Computed values

compound  symmetry  functional  remark  highest zone-center phonon [cm-1]
ZrTi2N3  C2/m  PET-OMat-S (machine-learned potential)  without LO-TO splitting  619